Simulation summary

formula; symmetry; system; theory; remark; result
γ-In2Se3; No. 169; neutral interstitial copper (Cu_i), Se-rich case, periodic cell with 30 atoms; SCAN; doubtful: it includes the strain energy of another functional's geometry; defect formation energy 0.80 eV
pyrite-type PtP2; Pa-3; (001) surface, 8.5 Å film; PBEsol; -; work function 5.28 eV